First-principles data

ordered Hf0.5Zr0.5IrSb (P-42m) by LAK (remark: doubtful: it includes the strain energy of another functional's geometry) -> formation energy from the elements -0.81 eV per atom
ordered Sn0.5GeSi1.5N4 (Pm), Cr_Ge (site 1 of 2), on 1 of 4 sublattice sites by DFT-r2SCAN -> unit-cell edge length a 7.881 angstrom, b lattice parameter 3.044 angstrom, c lattice constant 8.006 angstrom, average distance from the impurity site to the 4 nearest atoms 1.850 angstrom, relative change in mean atomic volume 0.438 %
Pd3Ni (I4/mmm), Pt_Ni, on 1 of 8 sublattice sites by DFT-PBEsol (remark: doubtful) -> total magnetic moment per cell 12.74 Bohr magnetons
ScAgP2Se6, S_Se in a sheet, on 1 of 18 sublattice sites by DFT (LDA) -> EA 4.30 eV
Hf4AlGe7 (C2), Zn_Al, on 1 of 4 sublattice sites by PET-MAD-S 1.6 (machine-learned potential) -> substitution energy E_sub 0.37 eV
Ac2MnO2Se2 (P-1), neutral v_Ac, 28-atom supercell by DFT-HSE06 -> calculated largest gap near EF 1.494 eV, calculated gap between the highest occupied and lowest unoccupied levels 1.494 eV, total magnetic moment per cell 1 Bohr magnetons, max. atomic spin moment ms 4.217 Bohr magnetons
YCuOS (P4/nmm) by evGW0@r²SCAN -> calculated electronic band gap 2.40 eV
ordered Zn0.4Cd0.6S0.2Te0.8 (P1) by DFT-PBEsol -> direction-averaged hole mass mh (harmonic mean) 0.164 m₀
NiSiP2 (P-4m2) by PBEsol+DMFT -> largest long-lived d-shell local moment in the paramagnetic state 0.090 Bohr magnetons, largest instantaneous d-shell magnetic moment 1.020 Bohr magnetons
HgZn4Te5 (Imm2), (100) surface, 8.7 Å film by DFT (LDA) -> calculated Eg (direct) 1.503 eV
(0 1 0)-oriented Ca2GaAl2 surface (C2/m), thickness t = 4.5 Å by DFT (LDA) -> workfunction 3.21 eV
YPtAg2 (I4/mmm) by N12-SX -> density of states N(E) averaged over approximately EF ± 0.4 eV 0.242 states/eV per atom
Co2FeAl (Fm-3m), Cu_Fe, Cu doping level: 25% by DFT-PBEsol -> density of states N(E) averaged over approximately EF ± 0.4 eV 0.633 states/eV per atom, spin polarization near the Fermi level -19.23 %, total magnetic moment per cell 14.89 Bohr magnetons, max. atomic spin moment ms 2.688 Bohr magnetons
Y2HfN3 (P-3m1), neutral v_N (next to 3 Hf and 3 Y), 24-atom supercell by r²SCAN+rVV10+SOC -> density of states N(E) averaged over approximately EF ± 0.4 eV 0.220 states/eV per atom
CsLiTeBr2Cl4 (C2) by SevenNet-l3i5+D3(BJ) (machine-learned potential) -> bulk modulus B 12 GPa
spinel CdIn2O4 (Fd-3m), neutral Zn interstitial, 28-atom cell by DFT-PBEsol -> max. displacement of host atoms 1.509 angstrom